Ag2O3 [Fdd2]
functional: r²SCAN
constant-volume specific heat capacity at 298 K: 0.368 kJ/(kg K)

BaBi3Fe3TiO12 [R3]
functional: r2SCAN+U
constant-volume specific heat capacity at 298 K: 0.347 kJ/(kg K)

BaAgScSe3 [Cmcm]
functional: r2SCAN+rVV10
constant-volume specific heat capacity at 298 K: 0.274 kJ/(kg K)

cubic RbEu3F10 [Fm-3m, no. 225]
functional: r²SCAN
constant-volume specific heat capacity at 298 K: 0.426 kJ/(kg K)

elpasolite Cs2LiYCl6 [Fm-3m]
functional: r2SCAN+rVV10
constant-volume specific heat capacity at 298 K: 0.415 kJ/(kg K)

orthorhombic ordered Ba0.8Sr0.2S [Immm, no. 71]
functional: r2SCAN+rVV10
constant-volume specific heat capacity at 298 K: 0.300 kJ/(kg K)

cubic Ba2AuP [Fm-3m, no. 225]
functional: r2SCAN+rVV10
constant-volume specific heat capacity at 298 K: 0.194 kJ/(kg K)

rhombohedral Rb2NaVF6 [R-3m, no. 166]
functional: r2SCAN+U
constant-volume specific heat capacity at 298 K: 0.616 kJ/(kg K)

monoclinic InGa2Sb3 [Cc, no. 9]
functional: r2SCAN+rVV10
constant-volume specific heat capacity at 298 K: 0.231 kJ/(kg K)

rhombohedral YInSe2 [R3m, no. 160]
functional: r2SCAN+rVV10
constant-volume specific heat capacity at 298 K: 0.268 kJ/(kg K)

triclinic C5H6O4 [P-1, no. 2]
functional: r2SCAN+rVV10
constant-volume specific heat capacity at 298 K: 1.13 kJ/(kg K)

orthorhombic AgCd2GaS4 [Pmn2_1, no. 31]
functional: r²SCAN
constant-volume specific heat capacity at 298 K: 0.346 kJ/(kg K)

orthorhombic ordered Mg0.75Cd0.25O [Pmmm, no. 47]
functional: r²SCAN
constant-volume specific heat capacity at 298 K: 0.636 kJ/(kg K)

briartite (Cu2FeGeS4)
functional: r²SCAN
constant-volume specific heat capacity at 298 K: 0.468 kJ/(kg K)

trigonal BaCa2Bi2 [P-3m1, no. 164]
functional: r2SCAN+rVV10
constant-volume specific heat capacity at 298 K: 0.191 kJ/(kg K)

monoclinic Mn(H2SO4)2(HSO4)2 [P2_1/c, no. 14]
functional: r2SCAN+U+rVV10
constant-volume specific heat capacity at 298 K: 0.802 kJ/(kg K)

rhombohedral CaLaNS [R3m, no. 160]
functional: r²SCAN
constant-volume specific heat capacity at 298 K: 0.400 kJ/(kg K)

BaAg2SiSe3S [P1]
functional: r2SCAN+rVV10
constant-volume specific heat capacity at 298 K: 0.286 kJ/(kg K)

tetragonal CdZnGe2As4 [I-4, no. 82]
functional: r²SCAN
constant-volume specific heat capacity at 298 K: 0.301 kJ/(kg K)

monoclinic Ba3La2(CO3)5F2 [C2/m, no. 12]
functional: r²SCAN
constant-volume specific heat capacity at 298 K: 0.441 kJ/(kg K)

Sc2O2(SeO3) [P21/c]
functional: r²SCAN
constant-volume specific heat capacity at 298 K: 0.602 kJ/(kg K)

PbCl2-type EuCl2
functional: r2SCAN+rVV10
constant-volume specific heat capacity at 298 K: 0.322 kJ/(kg K)

monoclinic K2SbB3O8 [P2_1/c, no. 14]
functional: r²SCAN
constant-volume specific heat capacity at 298 K: 0.607 kJ/(kg K)

monoclinic KBiGeS4 [P2_1/c, no. 14]
functional: r2SCAN+rVV10
constant-volume specific heat capacity at 298 K: 0.357 kJ/(kg K)